Simulation summary

Formula; System; Method; Remark; Result
layer of (100)-oriented o-Hf0.5Zr0.5O2 with an amorphous SiO2 underlayer; "O vacancy with 2 La in place of Zr and Hf beside it (charge 0; 0.8 Å into the orthorhombic Hf0.5Zr0.5O2 from the interface; nearest its centre are La at 1.6 Å, O at 1.7 Å and La at 1.9 Å) in a stack"; PBEsol on HSE06 geometries; "atoms' shifts narrowly missed their lab check; one small model of the interface; the alloy is an ordered stand-in"; initial-state Si 2p XPS shift produced by the defect at a single atomic site 4.7 Å from its center 0.04 eV
SiO2 (nitrided) on SiC (4H polytype, polar planes); "O vacancy (charge +2; 1.5 Å into the amorphous SiO2 from the interface at the C face (000-1) of 4H-SiC; nearest its centre are O at 1.8 Å, Si at 2.2 Å and Si at 2.2 Å) in a stack"; PBEsol on HSE06 geometries; "atoms' shifts narrowly missed their lab check; one small model of the interface"; "initial-state Si 2p XPS shift produced by the defect at a single atomic site 3.4 Å from its center 1.22 eV; initial-state Si 2p XPS shift produced by the defect at a single atomic site 3.7 Å from its center 0.95 eV; initial-state N 1s XPS shift produced by the defect at a single atomic site 4.0 Å from its center 0.81 eV; initial-state O 1s XPS shift produced by the defect at a single atomic site 4.0 Å from its center 1.05 eV; initial-state O 1s XPS shift produced by the defect at a single atomic site 4.1 Å from its center 1.31 eV"